Computed values

Task: estimate the GGA-PBE result for tetragonal BiIn (space group #123).
Answer: average DOS within approximately ±0.2 eV of the Fermi level 0.555 states/eV per atom, direction-averaged Drude plasma frequency 7.132 eV and ρ0λ averaged over transport directions 10.62 10⁻¹⁶ Ω m²

Task: estimate the PET-OMAD-S (machine-learned potential) result for B1 LaTe.
Answer: polycrystalline shear modulus in the Voigt-Reuss-Hill approximation 14.77 GPa, aggregate Young's modulus Y (VRH) 41.69 GPa, second-order elastic constant C11 164.4 GPa, second-order elastic constant C12 35.54 GPa and second-order elastic constant C44 1.69 GPa

Q: What does PET-MAD-S 1.6+D3(BJ) (machine-learned potential) give for HfZrSn2Se8 (space group C2) (-3% biaxial strain in the (010) plane, other dimensions held)?
A: The ΔE vs. the undeformed cell is 5.856 meV/atom and the mean in-plane stress σ∥ (positive = tensile) is -1.094 GPa.

Task: estimate the GGA-PBE result for Hg2SSe (space group P-4m2) (+1% biaxial strain in the (001) plane).
Answer: lattice parameter a 4.381 Å, lattice parameter c 6.051 Å, mass density 7.326 g/cm³, average nearest-neighbor distance 2.642 Å, smallest first-neighbour distance of mercury 2.621 Å and maximum distance from Hg to its first-shell neighbors 2.704 Å